Calculations on an O vacancy near the interface of amorphous Al2O3 on β-Ga2O3(-201) (5.0 Å into the amorphous Al2O3 from interface 1) with HISS (remark: one site in one model; one charge is only metastable; a lower structure may be missing; the same calculation in HSE06 missed its lab check) yield a charge transition level (CTL) +2/+1 with the β-Ga2O3 VBM set to zero of 5.72 eV.